With DFT (r2SCAN), we obtain for a (010) slab of La₂MgZnS₅ (lanthanum magnesium zinc sulfide) (space group Cmc2₁, #36) (terminated by S over Mg) a surface energy per unit area of 0.54 J/m^2.
With DFT (r2SCAN), we obtain for a (001) slab of Mg-In-Sn compound Mg₄InSn₅ (space group P4/mmm, #123) (terminated by a half-occupied layer of In over Sn) a surface energy per unit area of 0.29 J/m^2.
Calculations on a (100) slab of pentafluorophenylsilver (space group Cmcm, #63) (terminated by 2 F over 2 C) with r2SCAN+rVV10 yield a surface energy per unit area of 0.15 J/m^2.
Calculations on a (101̄) slab of alpha-tin(II) fluoride (terminated by F over F) with DFT (r2SCAN) yield a surface energy per unit area of 0.19 J/m^2.
With DFT (r2SCAN), we obtain for a (110) slab of magnesium orthostannate (space group P4₁22, #91) (terminated by a half-occupied layer of Mg over MgO₂) a surface energy per unit area of 1.38 J/m^2.
With r2SCAN+rVV10, we obtain for a (001) slab of BaAu₂SnS₄ (barium gold tin sulfide) (space group C222₁, #20) (terminated by a half-occupied layer of Ba over S) a surface energy per unit area of 0.52 J/m^2.
With DFT (r2SCAN), we obtain for a (110) slab of LiMgPdSn-type GaCoFeCr (terminated by GaCoFeCr over GaCoFeCr) a surface energy per unit area of 2.10 J/m^2.
With DFT (r2SCAN), we obtain for a (010) slab of PZT 50/50 (space group Cm, #8) (terminated by a half-occupied layer of O over Pb₂ZrTiO₂) a surface energy per unit area of 1.13 J/m^2.
With DFT (r2SCAN), we obtain for the (101) surface of Rh2MnSb (space group I4/mmm) (ending in half a plane of Sb over Rh) a surface energy per unit area of 1.61 J/m^2.
Calculations on a (100) slab of CaMnSb₂ (calcium manganese antimonide) (space group P4/nmm, #129) (terminated by CaMnSb₂ over CaMnSb₂) with r2SCAN+rVV10 yield a surface energy per unit area of 0.89 J/m^2.
With DFT (r2SCAN), we obtain for a (110) slab of Ta₄CoP (tantalum cobalt phosphide) (space group P4/mcc, #124) (terminated by a half-occupied layer of CoP over Ta) a surface energy per unit area of 3.07 J/m^2.
Calculations on a (001) slab of indium disilicate (space group C2/m, #12) (terminated by a half-occupied layer of In over 2 O) with DFT (r2SCAN) yield a surface energy per unit area of 1.36 J/m^2.